DFT results

Compound & Symmetry & System & Theory & Remark & Result & experimental value \\
\hline
CN2OSe2 & P212121 & - & HSE06+D3(BJ) & - & calculated VBM–CBM gap 1.96 eV & - \\
tetragonal Ga3AlMg4Ba4 & I4mm & -1.5% uniaxial strain parallel to [110] & r²SCAN & - & avg. transverse strain εT 0.617 % & - \\
orthorhombic NbTaCuSb3 & I212121 & - & r2SCAN-L & doubtful: it includes the strain energy of another functional's geometry & formation energy -0.11 eV per atom & - \\
orthorhombic Fe7CoB4 & Amm2 & - & r²SCAN & - & magnetic moment 1.42 μ_B/atom & - \\
orthorhombic In2IrBa & Cmcm & external pressure of 3 GPa & LDA & - & electronic density of states near the Fermi level (within about 0.2 eV) 0.473 states/eV per atom & - \\
WCo3 & P-6m2 & - & GGA-PBEsol & - & formation energy 0.23 eV per atom & - \\
orthorhombic Ga2CdZnBa & Imm2 & - & PET-OMAD-S (machine-learned potential) & - & bulk modulus B 48 GPa & - \\
Cs2NaMnH6 & P-3m1 & -1.5% biaxial strain in the (0001) plane & GGA-PBEsol & - & unit-cell parameter a 6.082 Å; c-axis lattice parameter 5.596 Å; ρ 3.240 g cm⁻³; avg. NN distance rNN 2.000 Å; shortest Cs–X distance (X in the first shell) 3.024 Å; longest center-to-vertex distance in the Cs coordination polyhedron 3.074 Å & - \\
C8H14O4 & P1 & at 0.5 GPa & r2SCAN+D3(BJ) & - & calculated lowest direct bandgap 5.558 eV & - \\
tetragonal GaPbFe2Mn4 & P-4m2 & - & SevenNet-l3i5 (machine-learned potential) & not the ground state; doubtful: it relaxed to a cell whose proportions differ from the given one's by over 8% & shear modulus (VRH average) 45.00 GPa; Young's modulus E in the Hill approximation 116.7 GPa; single-crystal elastic constant C11 126.9 GPa; single-crystal elastic constant C12 105.2 GPa; single-crystal elastic constant C13 67.32 GPa; single-crystal elastic constant C33 130.1 GPa & - \\
tetragonal triiron boride & I-42m & +3% (001) biaxial strain, out-of-plane dimension fixed & HISS & - & electronic density of states near the Fermi level (within about 0.4 eV) 0.236 states/eV per atom; spin polarisation near the Fermi level -25.31 %; highest spin moment of any atom 3.075 μB & - \\
orthorhombic titanium(III) oxide chloride & Pmmn & -0.75% uniaxial strain parallel to [010] & rev-vdW-DF2 & - & calculated VBM–CBM gap 0.00 eV & unstrained TiOCl (Pmmn): band gap 1.8 eV (bulk) \\
tetragonal Rh8Fe2ScZrMg4 & I4/mmm & - & r²SCAN & - & electronic density of states near the Fermi level (within about 0.4 eV) 0.364 states/eV per atom; spin polarisation near the Fermi level -1.81 %; highest spin moment of any atom 3.409 μB & - \\
orthorhombic NbTaLi2O6 & Imm2 & - & r²SCAN & - & atomic volume 12.4 Å³/atom & - \\
B2 cobalt monosilicide & - & ferromagnetic (001) sheets with alternating magnetization & r²SCAN & doubtful: it includes the strain energy of another functional's geometry & energy difference ΔE relative to the calculation started from ferromagnetic (FM) order 101.1 meV per Co atom & - \\
NbV2S2Se4 & P3m1 & spins alternating (11-20) planes & rev-vdW-DF2 & doubtful: the average over energy may be far from the value at the Fermi level itself, and can even change the other way & electronic density of states near the Fermi level (within about 0.4 eV) 0.774 states/eV per atom & - \\